First-principles data

- tetragonal strontium cobalt tungstate: LDA (remark: not the ground state) net magnetic moment μ 0.30 μB per atom
- tetragonal Al$_3$Mn$_2$Ni (101) (P4/mmm), 8.0 Å film: r²SCAN net magnetic moment μ 1.06 μB per atom